Within r2SCAN meta-GGA, SnAu<sub>3</sub>Mg<sub>2</sub>Y<sub>3</sub> (space group No. 38) is found to have an electrons per atom (filled shells, Y 4d) of 2.2, a band centre from the Fermi level (filled shells, Y 4d) of -2.19 eV, an electrons per atom (filled shells, Au 5d) of 9.6, a band centre from the Fermi level (filled shells, Au 5d) of -5.12 eV, an electrons per atom (filled shells, Sn 5s) of 1.5 and a band centre from the Fermi level (filled shells, Sn 5s) of -7.54 eV.